First-principles data

wurtzite AlN with Sc on 45.8% of the cation sites, stress-free, one quasi-random Al26Sc22N48 cell
functional: r2SCAN+rVV10
cell length a: 3.341 Å
c: 4.919 Å

pristine wurtzite ZnO(10-10), N atom (in C2H6N; bonded to 2 C, and to Zn of the surface) of the adsorbed product of the step Hf(NMe2)4 → Hf(NMe2)3* + NMe2*, adsorption density 0.75 nm⁻²
functional: PBEsol ΔSCF on r2SCAN+rVV10 geometries
remark: not checked against measurements; the product may have lower forms
N 1s binding energy minus that of N bonded to 2 C and one Hf in Hf(NMe2)4 gas: -0.61 eV